Calculated properties

We ran B2GP-PLYP-D3(BJ)//ωB97X-D3(BJ) on gaseous ReOCl2⁻ (singlet, anion of: dichlorooxorhenium) and found that its triplet energy relative to the singlet (without ZPE) is 0.28 eV. When gaseous HfI(NMe2) (name: (dimethylamido)iodohafnium) is calculated with B2GP-PLYP-D3(BJ)//ωB97X-D3(BJ), the triplet energy relative to the singlet (without ZPE) is 0.48 eV. When gaseous CMe2 (name: dimethylcarbon) is calculated with r2SCAN-D4//ωB97X-D3(BJ) (remark: a ground state's spin is unsure), the triplet energy relative to the singlet (without ZPE) is -0.30 eV. We ran r2SCAN-D4//ωB97X-D3(BJ) on gaseous CI2 (name: diiodomethylene) and found that its triplet energy relative to the singlet (without ZPE) is 0.17 eV.